HSE06-D3(BJ)//r2SCAN+rVV10 run on amorphous HfO₂ surface with an OH density of 6.7 nm⁻², butylphosphonic acid adsorbed, 1.19 nm² cell (remark: not checked against measurements; one patch of a glass that a learned potential made) finished: molecular adsorption energy, E(surface + molecule) − E(surface) − E(molecule) = -2.32 eV
r2SCAN+rVV10 run on clean (0001) surface of ruthenium, HfCl4 adsorbed on a full inhibitor layer of methanesulfonic acid (bound by MeSO3H → CH3SO3* + ½ H2; 5.7 per nm²), 1.57 nm² cell (remark: not checked against measurements) finished: molecular adsorption energy, E(surface + molecule) − E(surface) − E(molecule) = -1.59 eV
rev-vdW-DF2//r2SCAN+rVV10 run on methylated a-SiO₂ (SiOCH model) with 2.8 Si-CH₃ and 1.4 OH per nm², pentakis(dimethylamido)tantalum adsorbed on a full inhibitor layer of acetic acid (bound by AcOH + OH* → C2H3O2* + H2O; 0.7 per nm²), 1.45 nm² cell (remark: not checked against measurements; one patch of a glass that a learned potential made; the slab may have a lower form) finished: molecular adsorption energy, E(surface + molecule) − E(surface) − E(molecule) = -0.57 eV
rev-vdW-DF2//r2SCAN+rVV10 run on bare W(110), bis(diethylamino)silane adsorbed on a full inhibitor layer of butanethiol (bound by BuSH → C4H9* + S* + ½ H2; 2.7 per nm²), less one molecule per cell,, 1.48 nm² cell (remark: not checked against measurements) finished: molecular adsorption energy, E(surface + molecule) − E(surface) − E(molecule) = -2.68 eV
r2SCAN+rVV10 run on amorphous Si3N4 with 4.3 NH2 and 4.3 NH per nm², (cyclopentadienyl)tris(dimethylamido)hafnium adsorbed, 1.16 nm² cell (remark: not checked against measurements; a lower, reacted state exists; one patch of a glass that a learned potential made; the slab has a lower form) finished: molecular adsorption energy, E(surface + molecule) − E(surface) − E(molecule) = -1.09 eV
r2SCAN+rVV10 run on amorphous Al₂O₃ surface with an OH density of 7.2 nm⁻², MoO2Cl2 adsorbed on a full inhibitor layer of (dimethylamino)trimethylsilane (bound by SiMe3(NMe2) + H* → SiC3H9* + C2H7N; 2.7 per nm²), less one molecule per cell,, 1.11 nm² cell (remark: not checked against measurements; one patch of a glass that a learned potential made; the slab has a lower form) finished: molecular adsorption energy, E(surface + molecule) − E(surface) − E(molecule) = -1.44 eV